Calculated properties

* NiAs-type ScTe (space group P63/mmc), -1.2% uniaxial strain along [0001]: MACE-MPA-0 (machine-learned potential) energy relative to the unstrained cell 0.526 meV/atom, uniaxial stress, positive in tension -0.565 GPa
* B2NAs (space group P-4m2, #115), +2% (100) biaxial strain: r2SCAN energy relative to the unstrained cell 12.05 meV/atom, mean in-plane stress, positive in tension 9.977 GPa